crystal & space group & system & functional & remark & result \\
\hline
S-doped BAs (F-43m, 3.12% of As sites substituted, 1.1×10²¹ cm⁻³) & - & periodic charge-neutral doping, pristine r2SCAN lattice constants, SOC not included & LAK on r²SCAN geometries & the same calculation in HSE06 missed its lab check & calculated carrier-induced bandgap shift at matched electron density (undoped host, uniform neutralising background) -0.009 eV; optical mass of the pristine host at the same free-electron density with compensating jellium 0.377 m₀; unscreened Drude plasma energy with the dopants replaced by jellium at the same free-electron density 2.04 eV \\
4H-SiC & - & Mg replacing Si paired with interstitial O (Mg$_{Si}$–O$_{i}$), 4H polytype, charge -1, spin 1/2, on the quasi-cubic site of Si, about Cs symmetry, nucleus: Si with 4 C at 1.85 to 1.89 Å, 4.46 Å from the atom with the most spin, mean of 2 alike & PBEsol on HSE06 geometries & the isotropic part lacks core polarization & isotropic ²⁹Si hyperfine parameter A$_{iso}$ -13.2 MHz; anisotropic ²⁹Si hyperfine constant b (A∥ = a + 2b) -1.61 MHz \\
Ru & #194 & decohesion at a (0001) layer of aluminum atoms substituting for ruthenium, 1 Al per 2 primitive in-plane unit cells (planar density 7.9 × 10¹⁴ cm⁻²), electrically neutral cell, fracture plane between layers initially 2.13 Å apart & r²SCAN & r2SCAN probably overstates the clean faces' magnetism & maximum local magnetic moment at large rigid separation 0.53 μ_B \\
Ni segregated to the coincidence interface between Mo(110) and Si-terminated 3C-SiC(111) & - & area per solute 0.84 nm², supercell with 6:5 surface cells, rotation angle 19.5°, in-plane strains in SiC of 2.3% and 0.2% & GGA-PBEsol & the same calculation in r2SCAN missed its lab check; an idealized interface, with no sites tried inside the SiC & ΔW$_{sep}$ per solute atom (Rice-Wang), solute on the Mo fracture surface, negative for embrittlement -0.45 eV \\
Ga-Zn-O in the amorphous phase (Ga:Zn at. ratio 5:1) & - & O atom (bonded to 2 Ga and 2 Zn; 3.27 Å from the defect) at an O vacancy with one H 2.1 Å away (charge -1; as H on metal; the missing O was bonded to 3 Ga; the metals nearest to the vacant site are Ga at 1.5 Å, Ga at 1.7 Å, Ga at 2.5 Å, Ga at 3.5 Å and Zn at 3.5 Å) & HSE06 on r²SCAN geometries & such values missed their lab check; a learned potential made the glass; metals trap two of the electrons & electric quadrupole coupling constant C_Q of the O-17 nucleus -4.74 MHz \\
Zn2SnO4 & P4122 & Mg on Sn's site & r²SCAN with HSE06 band edges & the host's gap may be too narrow; the carriers probably lie mostly on the host's atoms & charge-state transition level (0/-1) referenced to the VBM 1.21 eV; charge-state transition level (0/-1) under the CBM 2.06 eV; charge-state transition level (-1/-2) referenced to the VBM 1.75 eV; charge-state transition level (-1/-2) under the CBM 1.52 eV \\
Si$_{0.5}$Ge$_{0.5}$(100)(2×1) with two H per dimer (one on each atom) & - & etch step Cl2(g) → Cl (on a further Si) + Cl (on the site's neighbour Si), with the surface's Si-Si parted, and Si-H formed (the first reaction of Cl2 near the Si-Si back bond of (*GeH)(*Si)2SiH), near the site: one Si that starts bonded to Si at 2.35, Ge at 2.38, Ge at 2.40 and Ge at 2.41 Å, 1.22 nm² cell & HSE06-D3(BJ)//r²SCAN+rVV10 & its k-points omit Γ, so the gap may be too wide; one random arrangement of the alloy & calculated E$_g$ of the thin slab before reaction, surface states included 2.07 eV; vacuum-aligned HOMO level of the starting slab -5.26 eV; lowest unoccupied level of the slab relative to the vacuum level before reaction -3.19 eV; calculated bandgap of the thin slab with surface states in the adsorbed-product configuration 1.57 eV \\
hydroxylated ($\bar{1}$11) face of monoclinic-phase HfO$_2$ bearing 2.3 terminal and 2.3 bridging OH groups per square nanometer & - & I atom (bonded to H, and to Hf of the surface) of intact adsorbed HI, surface coverage 0.76 nm⁻² & r²SCAN ΔSCF on r²SCAN+rVV10 geometries & not checked against measurements; at best metastable, as a reacted form is lower & I 3d5/2 BE shift (reference: I attached to H in HI vapor) -1.22 eV; initial-state term of ΔE$_B$(I 3d5/2) relative to I attached to H in HI gas 0.35 eV; I 3d5/2 BE shift due to final-state effects, referenced to I bound to H in HI vapor -1.57 eV \\
hydroxylated (1$\bar{1}$02) surface of α-Al$_2$O$_3$ with OH coverages of 4.1 nm⁻² (terminal) and 4.1 nm⁻² (bridging) & - & surface Al atom (bonded to 6 O; 1.7 Å below the adsorbate-free surface's top heavy atom) beside reacted HCl (split into Cl (on Al) and H (on O)), surface coverage 0.82 nm⁻² & PBEsol ΔSCF on r²SCAN+rVV10 geometries & its lab check passed, but had no case like this; its calibration, in a metal, may not carry over; other products may be lower & Al 2p3/2 binding energy (referenced to the vacuum level of the adsorbate-free surface, calibrated to one measured line) 78.92 eV \\
freestanding (210)-oriented antipolar Pbca ZrO$_2$ thin film with a thickness of 8 cation layers & - & indexing cell 10.1 Å × 5.3 Å × 5.1 Å, H$_2$O uptake of 3 per 74 Å² per side & PBEsol on r²SCAN+rVV10 geometries & not checked against measurements; sensitive to the arrangement of H & size of the vacuum-level shift from one face to the other 0.01 eV \\
elementary step SiH$_2$I$_2$* → SiHI$_2$* + H* on the Cl-precovered (8.9 per nm²) Si-terminated IrSi(011) surface, axes b < a < c & - & periodic surface cell of 1.57 square nanometres & harmonic transition-state theory on rev-vdW-DF2 & this method missed its lab check on clean surfaces' barriers; it may split as it lands; only an estimate, as no saddle converged & base-10 logarithm of the forward reaction rate constant in s⁻¹ at 200 °C 2.7; base-10 logarithm of the forward reaction rate constant in s⁻¹ at 300 °C 4.2; base-10 logarithm of the forward reaction rate constant in s⁻¹ at 400 °C 5.3 \\
hexagonal La2O3 & P-3m1 & Si on La's site next to interstitial O, charge 0, spin 1/2, about C1 symmetry, nucleus: La with 7 O at 2.37 to 2.72 Å, 2.49 Å from the atom with the most spin & HSE & this charge is never the stable one; the isotropic part lacks core polarization & smallest-magnitude principal value of the ¹³⁹La hyperfine tensor 45.5 MHz; intermediate-magnitude principal value of the HFC tensor A(¹³⁹La) 45.6 MHz; eigenvalue of the ¹³⁹La hyperfine interaction tensor with the largest absolute value 132 MHz \\
4-atom Mg cluster on β-Si$_3$N$_4$(10$\bar{1}$0) with 4.5 NH$_2$ and 4.5 NH per nm² & - & unreacted adsorbed state & r²SCAN+rVV10 & this method missed its lab check; may include a change of the surface itself; the flat form isn't level & energy change on going from the flat-lying to the heaped or upright form -0.18 eV \\
amorphous In-Zn oxide (In:Zn = 1:3) & - & Zn atom (bonded to 4 O; 3.45 Å from the defect) at an O vacancy holding one H (charge +1; as H on metal; the missing O was bonded to 4 Zn; nearest metals Zn at 1.9 Å, Zn at 2.0 Å, Zn at 2.1 Å, Zn at 2.7 Å and Zn at 3.4 Å) & r²SCAN & such values missed their lab check; a learned potential made the glass & ⁶⁷Zn C_Q 19.1 MHz; asymmetry parameter of the nuclear quadrupole interaction 0.82 \\
wurtzite AlN & #186 & B replacing Al paired with Zr replacing Al (B$_{Al}$–Zr$_{Al}$), charge -1, spin 1, about Cs symmetry, nucleus: N with 3 Al at 1.83 to 1.85 Å and 1 Zr at 2.40 Å, 2.4 Å from the atom with the most spin & r²SCAN on HSE06 geometries & sensitive to the k-mesh; in a test radical the isotropic part was over 25% off the all-electron value & isotropic part of the nitrogen-14 hyperfine tensor 6.25 MHz; nitrogen-14 anisotropic hyperfine parameter (A∥ − a)/2 -0.81 MHz \\
N/Si(100), coverage 6.8 N nm⁻², adsorbed on the clean p(2×2) buckled-dimer reconstruction & - & in-plane supercell area: 1.18 nm2 & r²SCAN+rVV10 & a rebuilt layer, which a real surface needn't reach & average Bader charge on added N atoms coordinated to 3 Si -2.34 e; d(N-Si), mean for added N bonded to 3 Si 1.766 Å \\